## orthorhombic ordered Cd0.5Hg0.5P2 (F222)
r2SCAN meta-GGA results
ΔEf: -0.07 eV/atom

## Pt4CoNi (P4/nmm), 2 + 2 superlattice
DFT-LDA results
K0: 278 GPa